Relaxed structures from a DFT study of these cases:
- the (112)[1-10] symmetric tilt grain boundary in C11b WSi2; pulled along its normal at 0 K with the lateral lattice held, 42-site bicrystal 4.5 Å across at its narrowest with boundaries 14 Å apart
- a perfect crystal of C11b WSi2; pulled normal to (112) at 0 K with the lateral lattice held and no shear, in its smallest cell

They can include metastable forms, forms that only their symmetry keeps from distorting, and reference structures, such as a clean host or a free molecule. Many lattices were held, and may come from another functional. Learned potentials proposed many of the starting structures, and made any amorphous part.

A periodic cell (28 Si and 14 W atoms), relaxed in r2SCAN with the lattice held, which leaves a tensile stress of 0.1 GPa along z:
42
Lattice="4.5437 0 0 0 4.5164 0 0 0 28.2769" pbc="T T T"
W 1.133 0.5 0.007
Si 3.406 3.993 1.125
Si 1.133 2.717 1.346
W 3.405 1.677 2.218
Si 1.133 0.541 2.77
Si 3.405 3.944 3.564
W 1.133 2.808 4.106
Si 3.405 1.687 4.768
Si 1.133 0.547 5.432
W 3.405 3.948 6.114
Si 1.133 2.828 6.728
Si 3.405 1.691 7.424
W 1.133 0.57 8.038
Si 3.405 3.972 8.72
Si 1.133 2.832 9.384
W 3.405 1.711 10.047
Si 1.133 0.575 10.588
Si 3.405 3.978 11.382
W 1.133 2.842 11.934
Si 3.404 1.802 12.806
Si 1.132 0.526 13.027
W 3.404 4.019 14.145
Si 1.133 0.526 15.263
Si 3.404 1.802 15.484
W 1.132 2.842 16.356
Si 3.404 3.978 16.909
Si 1.132 0.574 17.702
W 3.404 1.711 18.244
Si 1.132 2.832 18.906
Si 3.404 3.971 19.57
W 1.132 0.57 20.253
Si 3.404 1.69 20.866
Si 1.132 2.827 21.562
W 3.404 3.948 22.176
Si 1.132 0.547 22.858
Si 3.404 1.686 23.523
W 1.132 2.807 24.185
Si 3.404 3.943 24.727
Si 1.132 0.54 25.52
W 3.404 1.676 26.072
Si 1.132 2.717 26.944
Si 3.403 3.992 27.166

A periodic cell (28 Si and 14 W atoms), relaxed in r2SCAN with the lattice held, which leaves a tensile stress of 11.5 GPa along z:
42
Lattice="4.5437 0 0 0 4.5164 0 0 0 29.1252" pbc="T T T"
W 1.132 0.474 0.008
Si 3.404 3.988 1.156
Si 1.133 2.694 1.392
W 3.404 1.665 2.318
Si 1.133 0.537 2.891
Si 3.404 3.932 3.677
W 1.132 2.803 4.252
Si 3.404 1.68 4.92
Si 1.132 0.542 5.616
W 3.404 3.944 6.301
Si 1.132 2.827 6.931
Si 3.404 1.687 7.648
W 1.132 0.57 8.278
Si 3.404 3.973 8.963
Si 1.132 2.835 9.659
W 3.404 1.711 10.326
Si 1.132 0.583 10.902
Si 3.404 3.977 11.688
W 1.132 2.849 12.262
Si 3.404 1.819 13.187
Si 1.132 0.526 13.423
W 3.404 4.039 14.571
Si 1.133 0.525 15.719
Si 3.404 1.819 15.954
W 1.132 2.849 16.88
Si 3.404 3.976 17.454
Si 1.132 0.582 18.24
W 3.404 1.711 18.815
Si 1.132 2.834 19.483
Si 3.404 3.972 20.178
W 1.132 0.569 20.864
Si 3.404 1.686 21.493
Si 1.132 2.826 22.211
W 3.404 3.943 22.841
Si 1.132 0.54 23.526
Si 3.404 1.678 24.222
W 1.132 2.802 24.889
Si 3.404 3.93 25.464
Si 1.132 0.536 26.25
W 3.404 1.664 26.824
Si 1.132 2.694 27.75
Si 3.404 3.988 27.985

A periodic cell (28 Si and 14 W atoms), relaxed in r2SCAN with the lattice held, which leaves a tensile stress of 19.5 GPa along z:
42
Lattice="4.5437 0 0 0 4.5164 0 0 0 29.9735" pbc="T T T"
W 1.135 0.439 0.008
Si 3.407 3.989 1.19
Si 1.135 2.667 1.418
W 3.407 1.659 2.42
Si 1.135 0.55 3.042
Si 3.407 3.921 3.788
W 1.136 2.805 4.413
Si 3.407 1.679 5.076
Si 1.136 0.544 5.801
W 3.407 3.948 6.487
Si 1.136 2.832 7.132
Si 3.407 1.69 7.867
W 1.135 0.575 8.512
Si 3.407 3.979 9.198
Si 1.136 2.844 9.923
W 3.407 1.718 10.586
Si 1.135 0.602 11.212
Si 3.407 3.973 11.956
W 1.135 2.864 12.58
Si 3.407 1.857 13.585
Si 1.136 0.535 13.809
W 3.407 4.084 14.995
Si 1.135 0.535 16.177
Si 3.408 1.856 16.404
W 1.136 2.864 17.407
Si 3.408 3.973 18.028
Si 1.136 0.602 18.775
W 3.408 1.718 19.399
Si 1.136 2.844 20.062
Si 3.408 3.979 20.787
W 1.136 0.575 21.474
Si 3.408 1.69 22.119
Si 1.137 2.833 22.853
W 3.409 3.948 23.499
Si 1.137 0.544 24.184
Si 3.408 1.679 24.91
W 1.136 2.805 25.573
Si 3.408 3.921 26.198
Si 1.136 0.551 26.942
W 3.408 1.659 27.566
Si 1.136 2.666 28.572
Si 3.407 3.988 28.796

A periodic cell (28 Si and 14 W atoms), relaxed in r2SCAN with the lattice held, which leaves a tensile stress of 23.6 GPa along z:
42
Lattice="4.5437 0 0 0 4.5164 0 0 0 30.8218" pbc="T T T"
Si 3.409 3.981 1.237
Si 1.137 2.604 1.38
W 3.409 1.655 2.538
Si 1.137 0.592 3.263
Si 3.409 3.908 3.899
W 1.137 2.817 4.62
Si 3.409 1.685 5.255
Si 1.137 0.555 6.006
W 3.409 3.958 6.685
Si 1.137 2.838 7.34
Si 3.408 1.699 8.086
W 1.136 0.579 8.742
Si 3.408 3.983 9.423
Si 1.136 2.852 10.171
W 3.408 1.721 10.81
Si 1.136 0.626 11.522
Si 3.407 3.95 12.172
W 1.135 2.879 12.881
Si 3.407 1.92 14.01
Si 1.136 0.551 14.184
W 3.408 4.162 15.4
Si 1.136 0.543 16.647
Si 3.408 1.921 16.789
W 1.136 2.869 17.949
Si 3.408 3.931 18.676
Si 1.137 0.617 19.309
W 3.409 1.707 20.032
Si 1.137 2.839 20.666
Si 3.409 3.969 21.418
W 1.137 0.566 22.096
Si 3.409 1.686 22.752
Si 1.137 2.825 23.498
W 3.409 3.945 24.155
Si 1.138 0.541 24.835
Si 3.41 1.672 25.584
W 1.138 2.803 26.222
Si 3.41 3.898 26.934
Si 1.138 0.573 27.585
W 3.41 1.645 28.293
Si 1.138 2.605 29.422
Si 3.41 3.974 29.596
W 1.137 0.363 30.812

A periodic cell (28 Si and 14 W atoms), relaxed in r2SCAN with the lattice held, which leaves a tensile stress of 22.3 GPa along z:
42
Lattice="4.5437 0 0 0 4.5164 0 0 0 31.2459" pbc="T T T"
Si 1.15 2.578 1.038
Si 3.445 4.038 1.272
W 3.278 1.747 2.634
Si 1.03 0.785 3.478
Si 3.29 3.993 3.984
W 1.012 2.948 4.847
Si 3.286 1.805 5.42
Si 1.014 0.679 6.174
W 3.286 4.083 6.865
Si 1.013 2.954 7.506
Si 3.285 1.816 8.245
W 1.013 0.699 8.918
Si 3.284 4.1 9.593
Si 1.01 2.965 10.331
W 3.284 1.837 10.972
Si 1.011 0.718 11.654
Si 3.282 4.106 12.401
W 1.01 2.971 12.993
Si 3.287 1.949 13.939
Si 0.999 0.623 14.336
W 3.258 4.195 15.244
Si 3.404 1.954 16.659
Si 1.109 0.495 16.896
W 1.274 2.785 18.259
Si 3.523 3.746 19.103
Si 1.263 0.539 19.609
W 3.541 1.583 20.473
Si 1.267 2.727 21.046
Si 3.539 3.852 21.799
W 1.267 0.448 22.491
Si 3.539 1.578 23.132
Si 1.269 2.716 23.871
W 3.54 3.833 24.544
Si 1.269 0.433 25.219
Si 3.543 1.567 25.956
W 1.269 2.695 26.599
Si 3.542 3.815 27.28
Si 1.27 0.427 28.027
W 3.543 1.562 28.62
Si 1.265 2.583 29.565
Si 3.552 3.909 29.961
W 1.293 0.337 30.871

A periodic cell (28 Si and 14 W atoms), relaxed in r2SCAN with the lattice held, which leaves a tensile stress of 22.8 GPa along z:
42
Lattice="4.5437 0 0 0 4.5164 0 0 0 31.0339" pbc="T T T"
Si 3.407 4.015 1.241
Si 1.136 2.606 1.253
W 3.404 1.704 2.531
Si 1.133 0.683 3.32
Si 3.404 3.962 3.9
W 1.132 2.892 4.654
Si 3.403 1.758 5.274
Si 1.131 0.635 6.033
W 3.402 4.04 6.703
Si 1.13 2.92 7.359
Si 3.401 1.786 8.101
W 1.129 0.67 8.758
Si 3.4 4.075 9.449
Si 1.128 2.943 10.184
W 3.399 1.819 10.82
Si 1.127 0.706 11.513
Si 3.398 4.091 12.253
W 1.126 2.963 12.851
Si 3.398 1.951 13.813
Si 1.124 0.62 14.196
W 3.393 4.201 15.105
Si 3.406 1.962 16.532
Si 1.13 0.496 16.763
W 1.149 2.786 18.142
Si 3.417 3.749 18.99
Si 1.146 0.543 19.493
W 3.418 1.592 20.366
Si 1.145 2.736 20.937
Si 3.417 3.865 21.688
W 1.144 0.465 22.386
Si 3.416 1.596 23.024
Si 1.144 2.738 23.763
W 3.415 3.856 24.442
Si 1.143 0.457 25.108
Si 3.414 1.594 25.849
W 1.142 2.725 26.511
Si 3.414 3.844 27.165
Si 1.142 0.473 27.897
W 3.413 1.592 28.528
Si 1.141 2.608 29.506
Si 3.412 3.933 29.822
W 1.14 0.372 30.904

A periodic cell (28 Si and 14 W atoms), relaxed in PBEsol with the lattice held, which leaves a tensile stress of 0.5 GPa along z:
42
Lattice="4.5392 0 0 0 4.5119 0 0 0 28.2486" pbc="T T T"
W 1.136 0.526 -0.001
Si 3.406 4.006 1.115
Si 1.136 2.739 1.332
W 3.405 1.695 2.205
Si 1.136 0.551 2.754
Si 3.405 3.953 3.553
W 1.136 2.812 4.09
Si 3.405 1.69 4.759
Si 1.136 0.55 5.414
W 3.405 3.944 6.103
Si 1.136 2.819 6.712
Si 3.405 1.686 7.409
W 1.136 0.561 8.019
Si 3.405 3.955 8.708
Si 1.136 2.815 9.363
W 3.406 1.693 10.032
Si 1.136 0.552 10.569
Si 3.406 3.954 11.368
W 1.136 2.81 11.916
Si 3.405 1.767 12.789
Si 1.136 0.499 13.007
W 3.405 3.979 14.123
Si 1.136 0.499 15.239
Si 3.405 1.767 15.457
W 1.136 2.811 16.329
Si 3.405 3.955 16.878
Si 1.136 0.552 17.677
W 3.405 1.693 18.214
Si 1.136 2.815 18.883
Si 3.405 3.955 19.538
W 1.135 0.561 20.227
Si 3.405 1.686 20.837
Si 1.136 2.819 21.533
W 3.405 3.945 22.143
Si 1.136 0.55 22.832
Si 3.405 1.691 23.487
W 1.135 2.812 24.156
Si 3.405 3.953 24.693
Si 1.135 0.551 25.492
W 3.405 1.695 26.041
Si 1.135 2.738 26.913
Si 3.404 4.006 27.131

A periodic cell (28 Si and 14 W atoms), relaxed in PBEsol with the lattice held, which leaves a tensile stress of 11.6 GPa along z:
42
Lattice="4.5392 0 0 0 4.5119 0 0 0 29.0961" pbc="T T T"
W 1.127 0.508 -0.002
Si 3.397 4.009 1.145
Si 1.127 2.723 1.376
W 3.397 1.689 2.305
Si 1.127 0.552 2.871
Si 3.397 3.947 3.665
W 1.128 2.812 4.235
Si 3.397 1.689 4.91
Si 1.128 0.549 5.595
W 3.397 3.945 6.288
Si 1.128 2.823 6.914
Si 3.397 1.686 7.631
W 1.128 0.564 8.258
Si 3.397 3.96 8.95
Si 1.128 2.82 9.635
W 3.397 1.697 10.31
Si 1.128 0.562 10.881
Si 3.397 3.957 11.674
W 1.128 2.82 12.24
Si 3.397 1.786 13.168
Si 1.128 0.5 13.4
W 3.397 4.002 14.547
Si 1.127 0.5 15.693
Si 3.397 1.786 15.926
W 1.128 2.82 16.853
Si 3.397 3.958 17.419
Si 1.128 0.562 18.213
W 3.397 1.697 18.783
Si 1.128 2.821 19.459
Si 3.398 3.96 20.143
W 1.128 0.565 20.836
Si 3.397 1.687 21.462
Si 1.128 2.823 22.179
W 3.397 3.946 22.806
Si 1.128 0.55 23.499
Si 3.397 1.69 24.183
W 1.128 2.813 24.858
Si 3.397 3.948 25.429
Si 1.127 0.552 26.223
W 3.397 1.69 26.788
Si 1.127 2.723 27.715
Si 3.397 4.01 27.948

A periodic cell (28 Si and 14 W atoms), relaxed in PBEsol with the lattice held, which leaves a tensile stress of 19.6 GPa along z:
42
Lattice="4.5392 0 0 0 4.5119 0 0 0 29.9435" pbc="T T T"
W 1.125 0.47 0.002
Si 3.395 4.007 1.182
Si 1.125 2.694 1.412
W 3.395 1.679 2.412
Si 1.126 0.554 3.013
Si 3.395 3.933 3.779
W 1.126 2.808 4.396
Si 3.395 1.682 5.069
Si 1.126 0.544 5.78
W 3.395 3.941 6.476
Si 1.126 2.821 7.12
Si 3.396 1.681 7.852
W 1.126 0.561 8.495
Si 3.396 3.958 9.192
Si 1.126 2.82 9.902
W 3.396 1.694 10.575
Si 1.126 0.569 11.193
Si 3.396 3.947 11.957
W 1.127 2.823 12.561
Si 3.396 1.809 13.564
Si 1.127 0.495 13.79
W 3.397 4.033 14.974
Si 1.127 0.496 16.154
Si 3.396 1.809 16.383
W 1.127 2.823 17.383
Si 3.396 3.948 17.986
Si 1.126 0.57 18.751
W 3.396 1.695 19.368
Si 1.126 2.821 20.041
Si 3.396 3.959 20.752
W 1.126 0.562 21.448
Si 3.396 1.682 22.092
Si 1.126 2.822 22.824
W 3.396 3.942 23.467
Si 1.126 0.545 24.163
Si 3.395 1.683 24.874
W 1.126 2.809 25.547
Si 3.395 3.933 26.165
Si 1.126 0.556 26.928
W 3.395 1.68 27.532
Si 1.125 2.694 28.537
Si 3.395 4.007 28.762

A periodic cell (28 Si and 14 W atoms), relaxed in PBEsol with the lattice held, which leaves a tensile stress of 24.4 GPa along z:
42
Lattice="4.5392 0 0 0 4.5119 0 0 0 30.791" pbc="T T T"
W 1.125 0.404 0.003
Si 3.395 4 1.225
Si 1.125 2.643 1.411
W 3.395 1.669 2.526
Si 1.125 0.572 3.197
Si 3.395 3.914 3.889
W 1.125 2.805 4.583
Si 3.395 1.675 5.237
Si 1.125 0.54 5.97
W 3.394 3.938 6.666
Si 1.125 2.816 7.323
Si 3.394 1.675 8.064
W 1.125 0.554 8.721
Si 3.394 3.951 9.416
Si 1.125 2.817 10.15
W 3.394 1.686 10.803
Si 1.124 0.579 11.5
Si 3.394 3.917 12.186
W 1.125 2.824 12.864
Si 3.394 1.853 13.989
Si 1.124 0.493 14.164
W 3.394 4.092 15.4
Si 1.125 0.496 16.621
Si 3.394 1.853 16.808
W 1.125 2.828 17.922
Si 3.395 3.924 18.593
Si 1.125 0.582 19.285
W 3.394 1.691 19.979
Si 1.125 2.821 20.632
Si 3.394 3.956 21.366
W 1.125 0.558 22.061
Si 3.394 1.68 22.719
Si 1.125 2.82 23.46
W 3.394 3.942 24.118
Si 1.125 0.544 24.812
Si 3.394 1.679 25.546
W 1.125 2.81 26.199
Si 3.394 3.917 26.895
Si 1.125 0.578 27.582
W 3.395 1.672 28.259
Si 1.125 2.643 29.382
Si 3.395 4.002 29.56

A periodic cell (28 Si and 14 W atoms), relaxed in PBEsol with the lattice held, which leaves a tensile stress of 26.8 GPa along z:
42
Lattice="4.5392 0 0 0 4.5119 0 0 0 31.6385" pbc="T T T"
W 1.129 0.32 0.003
Si 3.398 3.987 1.278
Si 1.128 2.574 1.4
W 3.398 1.657 2.652
Si 1.129 0.605 3.407
Si 3.398 3.898 4.005
W 1.129 2.812 4.79
Si 3.398 1.678 5.418
Si 1.128 0.545 6.172
W 3.398 3.943 6.863
Si 1.128 2.819 7.529
Si 3.398 1.679 8.276
W 1.128 0.556 8.941
Si 3.398 3.953 9.632
Si 1.128 2.821 10.387
W 3.398 1.686 11.013
Si 1.129 0.6 11.8
Si 3.398 3.892 12.398
W 1.128 2.841 13.153
Si 3.398 1.923 14.407
Si 1.128 0.51 14.528
W 3.398 4.177 15.799
Si 1.129 0.506 17.093
Si 3.398 1.924 17.196
W 1.128 2.836 18.469
Si 3.398 3.883 19.233
Si 1.128 0.596 19.824
W 3.397 1.68 20.615
Si 1.128 2.816 21.24
Si 3.397 3.948 21.995
W 1.128 0.552 22.686
Si 3.397 1.676 23.351
Si 1.128 2.816 24.098
W 3.397 3.941 24.763
Si 1.128 0.544 25.454
Si 3.398 1.677 26.209
W 1.128 2.812 26.834
Si 3.398 3.897 27.624
Si 1.128 0.609 28.218
W 3.397 1.657 28.979
Si 1.128 2.572 30.248
Si 3.398 3.987 30.353

A periodic cell (28 Si and 14 W atoms), relaxed in PBEsol with the lattice held, which leaves a tensile stress of 27.3 GPa along z:
42
Lattice="4.5392 0 0 0 4.5119 0 0 0 32.0622" pbc="T T T"
W 1.127 0.274 0.009
Si 3.398 3.98 1.314
Si 1.129 2.539 1.397
W 3.399 1.652 2.726
Si 1.129 0.624 3.515
Si 3.399 3.892 4.069
W 1.129 2.818 4.901
Si 3.399 1.681 5.514
Si 1.13 0.549 6.277
W 3.399 3.946 6.967
Si 1.13 2.82 7.633
Si 3.399 1.682 8.384
W 1.13 0.556 9.048
Si 3.399 3.952 9.74
Si 1.13 2.821 10.503
W 3.399 1.683 11.113
Si 1.13 0.611 11.954
Si 3.399 3.876 12.501
W 1.13 2.85 13.292
Si 3.399 1.969 14.635
Si 1.129 0.523 14.711
W 3.399 4.236 16.019
Si 1.129 0.52 17.347
Si 3.399 1.969 17.408
W 1.128 2.847 18.766
Si 3.398 3.869 19.563
Si 1.128 0.608 20.107
W 3.397 1.68 20.95
Si 1.128 2.818 21.558
Si 3.397 3.95 22.323
W 1.128 0.554 23.014
Si 3.397 1.68 23.679
Si 1.128 2.82 24.428
W 3.398 3.945 25.095
Si 1.128 0.549 25.786
Si 3.397 1.681 26.548
W 1.128 2.819 27.16
Si 3.397 3.893 27.995
Si 1.128 0.627 28.547
W 3.397 1.654 29.339
Si 1.128 2.538 30.682
Si 3.398 3.982 30.751

A periodic cell (28 Si and 14 W atoms), relaxed in RPBE with the lattice held, which leaves a tensile stress of 0.2 GPa along z:
42
Lattice="4.5887 0 0 0 4.5611 0 0 0 28.5567" pbc="T T T"
W 1.144 0.519 0.003
Si 3.438 4.039 1.129
Si 1.144 2.757 1.35
W 3.438 1.702 2.236
Si 1.144 0.549 2.793
Si 3.438 3.988 3.594
W 1.144 2.838 4.14
Si 3.438 1.701 4.813
Si 1.144 0.553 5.479
W 3.438 3.984 6.173
Si 1.144 2.849 6.79
Si 3.438 1.703 7.493
W 1.144 0.568 8.111
Si 3.438 3.999 8.804
Si 1.144 2.851 9.47
W 3.438 1.715 10.143
Si 1.144 0.564 10.689
Si 3.438 4.003 11.49
W 1.144 2.85 12.048
Si 3.438 1.795 12.933
Si 1.143 0.513 13.154
W 3.438 4.033 14.281
Si 1.145 0.513 15.407
Si 3.439 1.794 15.629
W 1.144 2.85 16.514
Si 3.439 4.002 17.071
Si 1.144 0.564 17.873
W 3.439 1.714 18.419
Si 1.144 2.85 19.092
Si 3.439 3.998 19.758
W 1.145 0.568 20.451
Si 3.439 1.702 21.069
Si 1.145 2.848 21.772
W 3.439 3.983 22.389
Si 1.145 0.553 23.083
Si 3.439 1.701 23.749
W 1.145 2.837 24.422
Si 3.439 3.988 24.968
Si 1.145 0.549 25.769
W 3.439 1.702 26.326
Si 1.145 2.757 27.212
Si 3.44 4.039 27.433

A periodic cell (28 Si and 14 W atoms), relaxed in RPBE with the lattice held, which leaves a tensile stress of 10.4 GPa along z:
42
Lattice="4.5887 0 0 0 4.5611 0 0 0 29.4134" pbc="T T T"
W 1.142 0.499 0.002
Si 3.436 4.041 1.16
Si 1.142 2.74 1.393
W 3.437 1.695 2.337
Si 1.142 0.55 2.913
Si 3.436 3.98 3.708
W 1.142 2.837 4.288
Si 3.436 1.698 4.967
Si 1.142 0.551 5.663
W 3.436 3.984 6.36
Si 1.142 2.852 6.994
Si 3.437 1.703 7.718
W 1.142 0.571 8.352
Si 3.437 4.003 9.049
Si 1.142 2.856 9.745
W 3.436 1.718 10.424
Si 1.142 0.574 11.004
Si 3.437 4.005 11.799
W 1.142 2.859 12.375
Si 3.437 1.814 13.317
Si 1.142 0.513 13.552
W 3.437 4.055 14.709
Si 1.142 0.513 15.866
Si 3.437 1.814 16.1
W 1.142 2.859 17.043
Si 3.436 4.004 17.62
Si 1.142 0.574 18.415
W 3.436 1.717 18.995
Si 1.142 2.856 19.673
Si 3.437 4.003 20.369
W 1.142 0.571 21.066
Si 3.437 1.702 21.7
Si 1.142 2.851 22.425
W 3.436 3.983 23.059
Si 1.142 0.551 23.756
Si 3.436 1.698 24.452
W 1.142 2.837 25.13
Si 3.436 3.98 25.71
Si 1.142 0.55 26.506
W 3.436 1.695 27.082
Si 1.142 2.74 28.024
Si 3.437 4.041 28.259

A periodic cell (28 Si and 14 W atoms), relaxed in RPBE with the lattice held, which leaves a tensile stress of 17.6 GPa along z:
42
Lattice="4.5887 0 0 0 4.5611 0 0 0 30.2701" pbc="T T T"
W 1.146 0.459 -0.001
Si 3.441 4.04 1.193
Si 1.146 2.71 1.417
W 3.441 1.686 2.44
Si 1.147 0.558 3.058
Si 3.441 3.967 3.818
W 1.147 2.835 4.449
Si 3.441 1.694 5.124
Si 1.147 0.548 5.846
W 3.441 3.983 6.546
Si 1.147 2.852 7.196
Si 3.441 1.701 7.937
W 1.147 0.57 8.586
Si 3.441 4.004 9.287
Si 1.147 2.858 10.009
W 3.441 1.717 10.684
Si 1.147 0.585 11.315
Si 3.441 3.994 12.075
W 1.147 2.865 12.693
Si 3.441 1.842 13.715
Si 1.146 0.512 13.94
W 3.441 4.092 15.133
Si 1.146 0.512 16.328
Si 3.441 1.842 16.553
W 1.146 2.865 17.575
Si 3.441 3.994 18.193
Si 1.147 0.585 18.954
W 3.441 1.717 19.584
Si 1.146 2.858 20.259
Si 3.441 4.004 20.981
W 1.146 0.57 21.682
Si 3.441 1.701 22.332
Si 1.146 2.852 23.072
W 3.44 3.983 23.722
Si 1.146 0.548 24.422
Si 3.44 1.694 25.145
W 1.146 2.835 25.819
Si 3.44 3.967 26.45
Si 1.146 0.558 27.21
W 3.44 1.687 27.828
Si 1.146 2.71 28.851
Si 3.441 4.04 29.075
